We ran r2SCAN on a neutral As vacancy in Y6SiAs2Se3 (C2/m) (36-atom cell) and found that its density of states within about 0.4 eV of the Fermi level is 0.313 states/eV per atom.